{"formula": "amorphous In-Zn oxide (In:Zn = 2:1)", "case": "In atom (with a share of the trapped electrons; neighbours O at 2.12, 2.15, 2.18 and 2.22 Å; nearest metal In at 2.78 Å; 1.96 Å from the defect) at an O vacancy (charge 0; the missing O was bonded to 3 In; nearest metals In at 1.9 Å, In at 2.0 Å, In at 2.5 Å, Zn at 3.0 Å and Zn at 3.1 Å)", "xc": "r2SCAN", "remark": "such values missed their lab check, which had only other elements; a learned potential made the glass", "C_Q (e²qQ/h) of ¹¹⁵In [MHz]": -147, "EFG asymmetry parameter η": 0.49}
{"formula": "zinc-blende GaAs", "case": "Zn–vacancy defect pair (Zn(Ga)–v(As)), charge +1, spin 1/2, about Cs symmetry, nucleus: Ga with 3 As at 2.45 to 2.46 Å, with the most spin", "xc": "r2SCAN on HSE06 geometries", "remark": "this charge is never the stable one; the isotropic part lacks core polarization; in a test radical the isotropic part was over 25% off the all-electron value", "⁶⁹Ga isotropic hyperfine coupling [MHz]": 778, "Ga-69 dipolar hyperfine constant A_dip (A∥ = A_iso + 2A_dip) [MHz]": 71.4}
{"formula": "Ni", "sg": "Fm-3m", "case": "S in an interstitial position (S(i)), FM, at 1 bar S2, compound formation neglected", "xc": "RPBE", "remark": "not checked against measurements", "log₁₀ solubility of S (S/host atomic ratio) at 100 °C": -24.8, "log₁₀ solubility of S (S/host atomic ratio) at 400 °C": -16.1, "log₁₀ solubility of S (S/host atomic ratio) at 800 °C": -12.0}
{"formula": "amorphous In-Ga oxide (In:Ga = 1:5)", "case": "O atom (bonded to 3 Ga; 2.87 Å from the defect) at an O vacancy (charge 0; the missing O was bonded to 3 Ga; nearest metals Ga at 1.5 Å, Ga at 1.5 Å, Ga at 3.4 Å, Ga at 3.7 Å and Ga at 3.7 Å)", "xc": "LAK on r2SCAN geometries", "remark": "such values missed their lab check; a learned potential made the glass; includes a lasting rearrangement of the glass", "¹⁷O NMR quadrupolar coupling parameter C_Q [MHz]": 4.56}
{"formula": "the reaction Ni(tmeda)Cl2* + Al(CH3)2* → Ni(tmeda)Cl* + Al(CH3)2Cl* on Al-terminated Ni2Al3(10-11)", "case": "tmeda: tetramethylethylenediamine", "xc": "rev-vdW-DF2", "remark": "a lower path, on which other bonds change too, may exist; a much lower path may exist", "Ni-Cl bond length in the transition state (breaking bond) [Å]": 3.15, "length of the forming Cl-Al bond in the transition state [Å]": 3.69, "imaginary frequency of the transition state (magnitude, rigid slab) [cm^-1]": 39, "Bader charge on the adsorbate in the transition state (net) [e]": -2.79, "zero-point energy correction to the forward activation energy [eV]": -0.03}
{"formula": "WSe2", "case": "knocked-on tungsten atom, 2H polytype, 6-fold Se-coordinated, 150-atom supercell at 0 K, r2SCAN+rVV10 lattice constants, recoil along [-0.32 1 -0.68 -0.47], 16° from the nearest bond direction, impact parameter 0.7 Å to the Se atom 2.4 Å ahead, single trajectory at a 29.7 eV recoil", "xc": "HSE06 on r2SCAN geometries", "remark": "not checked against measurements", "total formation energy of the relaxed residual defects [eV]": 9.14}
{"formula": "reaction W(CH3C(CH2)(CH3)N)((CH3)3CN)(N(CH3)2)2* → W((CH3)3CN)(N(CH3)2)2* + CH3C(CH2)(CH3)N* on W(110)", "xc": "r2SCAN+rVV10//rev-vdW-DF2", "remark": "the same calculation in rev-vdW-DF2 missed its lab check; the barrier may be far too high, as the top wasn't joined to the reactant; no saddle, as the path falls straight to the products", "ΔE_max of the proposed path vs. adsorbed reactant [eV]": 0.57}
{"formula": "the reaction CoCp2* → Co(Cp)* + (Cp)* on Co/Si-terminated CoSi(100) precovered with 20.5 Co per nm²", "case": "1.56 nm² cell", "xc": "optB88-vdW//rev-vdW-DF2", "remark": "the same calculation in rev-vdW-DF2 missed its lab check on clean surfaces' barriers; the path may rise further; only an estimate, as no saddle converged", "apparent activation energy relative to the gas-phase reactant [eV]": -0.63}
{"formula": "polar o-phase (Pca21) Hf0.5Zr0.5O2 (001) layer between two grounded Co-terminated CoSi2 (001) contacts", "case": "ordered-alloy film of 8 cation layers, fluorite-structure CoSi2 strained to the film lattice, monodomain with sharp interfaces, polarization relative to the cubic fluorite phase", "xc": "r2SCAN+rVV10", "remark": "this method missed its lab check; the electrode is strained by up to 5.1%; includes any change in the interface's bonding", "ΔφBn on switching P from pointing toward the electrode to pointing away from it [eV]": -1.59, "effective screening length of the metal–ferroelectric interface [Å]": -0.097}
{"formula": "amorphous In-Ga-Zn oxide (In:Ga:Zn = 1:4:1)", "case": "O atom (bonded to 1 In and 2 Ga; 2.49 Å from the defect) at interstitial H (charge +1; as a hydroxyl; nearest metals Ga at 2.3 Å, Zn at 2.3 Å, Ga at 2.4 Å, Ga at 2.5 Å and In at 2.8 Å)", "xc": "HSE06 on r2SCAN geometries", "remark": "such values missed their lab check; a learned potential made the glass", "¹⁷O NMR quadrupolar coupling parameter C_Q [MHz]": 5.47}
{"formula": "sublimation Ga2(C5H10N)2(Me)4(s) → Ga2(C5H10N)2(Me)4(g) (C5H10N has SMILES [NH-]C1CCCC1)", "case": "molecular crystal, space group P21, hypothetical packing copied from the Al analogue", "xc": "rev-vdW-DF2", "remark": "this method missed its lab check on differences between like compounds; this functional's sublimation energies depend on the pseudopotentials", "sublimation energy excluding zero-point and thermal contributions [kJ/mol]": 122.0, "sublimation enthalpy ΔH_sub at 298 K [kJ/mol]": 118.1, "ΔE (crystal → unrelaxed gas-phase molecules) [kJ/mol]": 127.0, "negative of the monomer deformation energy in the crystal (−E_def) [kJ/mol]": -5.0}
{"formula": "the reaction Si2H6* → SiH3SiH2* + H* on Si-terminated IrSi(011) (axes b < a < c) precovered with 2.5 CH2CHCH2 per nm²", "case": "1.57 nm² cell", "xc": "RPBE//rev-vdW-DF2", "remark": "it may split as it lands; the saddle has no imaginary mode on a rigid slab; the saddle is mainly another motion than the bond's breaking; the reactant is unbound in this method, so this means little", "Ea from the adsorbed reactant [eV]": 0.48}
{"formula": "amorphous In-Ga-Zn oxide (In:Ga:Zn = 2:1:3)", "case": "O atom (neighbours Zn at 1.89 Å (which has 5 O), Ga at 1.92 Å (4 O), Zn at 1.97 Å (4 O), In at 2.45 Å (6 O); 3.93 Å from the defect) at an O vacancy (charge +2; the missing O was bonded to 2 In, 1 Ga and 1 Zn; nearest metals In at 2.2 Å, Ga at 2.3 Å, In at 2.3 Å, Zn at 2.9 Å and Zn at 3.4 Å), 1 eV broadening, energy scale calibrated to ZnO's measured peak", "xc": "r2SCAN with a full core hole", "remark": "not checked against measurements; a learned potential made the glass; includes a lasting rearrangement of the glass", "peak absorption cross section at the oxygen K edge (1st peak out of 3) [Mb]": 0.71, "O K-edge XAS peak cross-section (peak 2 of 3) [Mb]": 1.09, "absolute height of the 3rd of 3 oxygen K-edge absorption peaks [Mb]": 0.46}
{"formula": "clean Pd(111) single-crystal surface", "case": "ordered monolayer of the carboxylic acid C19H38O2 (R-COOH → RCOO* + ½ H2, R = octadecyl), Γ = 5.09 molecules nm⁻², 1/cell", "xc": "optB88-vdW on rev-vdW-DF2 geometries", "remark": "not checked against measurements; r2SCAN+rVV10's magnetism here may be an artefact", "ΔE_rxn per molecule (vs uncoated surface + gas, negative if favourable) [eV]": -2.35}
{"formula": "CH3CH(CH2)NCCH3 adsorbed on Co/Si-terminated CoSi2(110)", "xc": "rev-vdW-DF2", "remark": "this method missed its lab check", "reaction energy to form it from the gases CH4, NH3 and H2 [eV]": 3.53}
{"formula": "wurtzite GaN", "sg": "P6_3mc", "case": "Be–P defect pair (Be(Ga)–P(N)), charge -1, atom: Ga with 3 N at 1.94 to 1.95 Å and 1 P at 2.20 Å, 2.2 Å from the defect", "xc": "r2SCAN ΔSCF", "remark": "such values missed their lab check, which had only other elements", "binding-energy shift of the Ga 2p photoemission peak from its position in the defect-free material [eV]": -0.63, "initial-state Ga 2p binding-energy shift with respect to the pristine crystal [eV]": -0.39, "ΔEB(Ga 2p) due to final-state effects (vs. the pristine host) [eV]": -0.24}
{"formula": "OH-terminated α-cristobalite SiO2(101) with 4.9 single Si-OH groups per nm²", "case": "those unreacted O-H bonds that were held in place (4 per cell) around the step O-HfBr3* + NH3 → O-HfBr2(NH2)* + HBr (earlier: HfBr4 binds at O-H and loses Br as HBr), simulation cell of 1.6 nm²", "xc": "finite-field PBEsol", "remark": "not checked against measurements; another conformer than in r2SCAN+rVV10; the product may have lower forms; each bond is taken as a local mode", "total IR intensity of their stretching modes after the reaction step (electric field normal to the surface) [km/mol]": 131}
{"formula": "amorphous gallium zinc oxide with an atomic Ga:Zn ratio of 2:1", "case": "O atom (bonded to 1 Ga and 2 Zn; 2.41 Å from the defect) at an O vacancy (charge 0; the missing O was bonded to 2 Ga and 2 Zn; nearest metals Ga at 1.6 Å, Ga at 1.8 Å, Zn at 2.5 Å, Zn at 2.6 Å and Zn at 2.8 Å)", "xc": "LAK on r2SCAN geometries", "remark": "such values missed their lab check; a learned potential made the glass", "¹⁷O NMR quadrupolar coupling parameter C_Q [MHz]": 5.27}
{"formula": "2H-MoS2", "sg": "P6_3/mmc", "case": "Ru at the Mo position (Ru(Mo))", "xc": "HSE06", "remark": "less sure for a partly filled d or f shell; a lower state may be missing", "(0/-) thermodynamic transition level below the conduction band edge [eV]": 0.15}
{"formula": "abstraction saddle point of the gas-phase reaction Al(C2H5)3 + NH2 → Al(C2H4)(C2H5)2 + NH3", "case": "on the doublet potential energy surface", "xc": "ωB97X-D3(BJ)", "r_C–H (breaking bond) [Å]": 1.31, "Mayer bond order of the breaking C–H bond": 0.61, "forming N–H bond length [Å]": 1.45, "BO_Mayer(N–H) of the forming bond": 0.31}
{"formula": "amorphous gallium zinc oxide with an atomic Ga:Zn ratio of 1:5", "case": "Ga atom (bonded to 4 O at 1.79 to 1.88 Å) (the lower in coupling of 2 such), quenched structure 5, no defects", "xc": "HSE06 on r2SCAN geometries", "remark": "such values missed their lab check; a learned potential made the glass", "⁷¹Ga QCC (C_Q) [MHz]": -14.0}
{"formula": "amorphous oxide with a metal composition of In:Ga:Zn = 2:1:2", "case": "O atom (bonded to 1 In, 1 Ga and 1 Zn; 3.22 Å from the defect) at an O vacancy (charge +2; the missing O was bonded to 3 In; nearest metals In at 2.3 Å, In at 2.4 Å, In at 2.5 Å, Zn at 3.2 Å and In at 3.4 Å)", "xc": "LAK on r2SCAN geometries", "remark": "such values missed their lab check; a learned potential made the glass; includes a lasting rearrangement of the glass", "¹⁷O NMR quadrupolar coupling parameter C_Q [MHz]": 4.73}
{"formula": "Al(CH3)3I adsorbed on Al/Cu-terminated θ-CuAl2(101)", "xc": "rev-vdW-DF2", "Bader charge on the adsorbate (net) [e]": -0.67, "work-function difference between the surface with and without the adsorbate, one adsorbate per 1.41 nm² [eV]": 0.04, "highest harmonic wavenumber of the adsorbate [cm^-1]": 3020}
{"formula": "the reaction Al(C2H5)3* → Al(C2H5)2* + C2H5* on Al-terminated Al3Ta(110) precovered with 5.0 C2H5 per nm²", "case": "1.4 nm² cell", "xc": "optB88-vdW//rev-vdW-DF2", "remark": "the same calculation in rev-vdW-DF2 missed its lab check on clean surfaces' barriers; the layer rearranges into a higher form than its reference, and a lower one may exist; no saddle, and the path may rise further", "maximum energy along the proposed reaction path, relative to the gas-phase reactant [eV]": 1.34}
{"formula": "diamond (C)", "case": "Be–C defect pair (Be(C)–C(i)), q = -1, S = 1/2, approximately C1 symmetry", "xc": "DD-PBE0 on HSE06 geometries", "remark": "this charge is never the stable one", "sum of Be atomic spin populations [electrons]": 0.01, "sum of C atomic spin populations [electrons]": 0.99}
{"formula": "substitutional F at the O site in a-InGaZnO with In:Ga:Zn = 5:1:6", "case": "O site originally coordinated by three Zn at 1.94, 1.97 and 2.03 Å and one In at 2.10 Å", "xc": "HISS", "remark": "a learned potential made the glass; not checked against measurements; one site in one model", "Fermi level, counted upwards from the conduction band minimum, at which the ion takes two electrons and parts into a neutral O vacancy and a distant ion (charge +1) [eV]": 0.73}
{"formula": "the reaction CH3CH2I* → CH2CH2I* + H* on Co(0001)", "xc": "harmonic transition-state theory on optB88-vdW//rev-vdW-DF2", "remark": "the same calculation in rev-vdW-DF2 missed its lab check on barriers; the path may rise further; only an estimate, as no saddle converged; a reactant or product has no intact minimum; further bonds break past the saddle", "decadic logarithm of the forward rate coefficient in s⁻¹ at 200 °C": 9.3, "decadic logarithm of the forward rate coefficient in s⁻¹ at 300 °C": 9.8, "decadic logarithm of the forward rate coefficient in s⁻¹ at 400 °C": 10.1, "log10 γ at 300 °C, γ = reaction probability per gas-surface collision": 0.0}
{"formula": "initially bare m-WO3(001) at an oxygen replacement density of 2.8 nm⁻², with 2 Br taking the place of each O", "case": "reaction O(surface) + Br2(g) → 2 Br(surface) + 1/2 O2(g), cell area 1.08 nm²", "xc": "r2SCAN+rVV10", "remark": "not checked against measurements", "mean reaction energy between zero coverage and this coverage [eV]": 0.66}
{"formula": "2H-MoSe2", "sg": "P63/mmc", "case": "vanadium (V, which isn't a vacancy) on Mo's site", "xc": "DD-RSH-CAM", "remark": "this method missed its lab check", "highest stable charge state [e]": 0.00, "lowest stable net charge [e]": -1}
{"formula": "amorphous InGaZnO4 with a low mass density of 5.24 g cm⁻³", "case": "O atom (neighbours Ga at 1.88 Å (which has 4 O), In at 2.10 Å (6 O), Zn at 2.22 Å (5 O), In at 2.36 Å (5 O); 2.82 Å from the defect) at an O vacancy (charge +2; the missing O was bonded to 1 In, 1 Ga and 2 Zn; nearest metals In at 2.3 Å, Zn at 2.4 Å, Zn at 2.5 Å, Ga at 2.8 Å and Zn at 3.4 Å)", "xc": "r2SCAN with half a core hole", "remark": "such values missed their lab check; a learned potential made the glass", "chemical shift of the O K absorption edge onset vs. the same atom with the defect absent [eV]": -0.92, "shift in the center of gravity of the O K-edge absorption relative to the same atom without the defect [eV]": -0.44}
{"formula": "Me-amd adsorbed on Al/Cu-terminated η2-CuAl(001) (axes b < c < a)", "case": "Me-amd: N,N'-dimethylacetamidinate", "xc": "optB88-vdW//rev-vdW-DF2", "remark": "the same calculation in rev-vdW-DF2 missed its lab check", "reaction energy to form it from the gases CH4, NH3 and H2 [eV]": 1.89}
{"formula": "anatase polymorph of TiO2 with 1 Pb and 2 Ta incorporated substitutionally at Ti sites for every 16 formula units", "case": "energetically preferred among sampled configurations, mechanically free", "xc": "r2SCAN+rVV10", "remark": "this method missed its lab check; the rutile cell can't hold a distortion that may lower it; these methods wrongly put other TiO2 phases below rutile", "energy relative to rutile [meV per formula unit]": -3.2}